Computed values

an O vacancy in amorphous In-Sn-Zn oxide (In:Sn:Zn = 3:1:2), 20 sampled sites that can trap electrons, Fermi level at the conduction band minimum by HSE06 (relaxed in HSE06) (remark: a learned potential made the glass; not checked against measurements) -> share of sites most stable in charge state +2 100 %
gaseous CCl2BrI, name: bromodichloroiodomethane by G0W0@ωB97X-D3(BJ)//ωB97X-D3(BJ) -> binding energy of occupied level 1, counted from the highest, with levels of like energy grouped 10.1 eV, binding energy of occupied level 2, counted from the highest, with levels of like energy grouped 11.1 eV, binding energy of occupied level 3, counted from the highest, with levels of like energy grouped 11.6 eV, binding energy of occupied level 4, counted from the highest, with levels of like energy grouped 12.0 eV, binding energy of occupied level 5, counted from the highest, with levels of like energy grouped 12.8 eV, binding energy of occupied level 6, counted from the highest, with levels of like energy grouped 15.4 eV